| compound | space group | theory | ρ [g/cc] | energy relative to the most stable decomposition products [meV per atom] | cohesive energy per atom [eV atom⁻¹] | expt. |
|---|---|---|---|---|---|---|
| antiperovskite Rb₃AuO | - | r2SCAN+rVV10 | 4.82 | 35 | 2.57 | - |
| Mn₃O₄ | I4₁/amd | DFT (PBE) | 4.80 | -51 | 5.07 | density 4.7 g/cm³ (hausmannite, printed as specific gravity), cohesive energy 3226.6 kJ/mol (enthalpy of atomisation at 298 K) |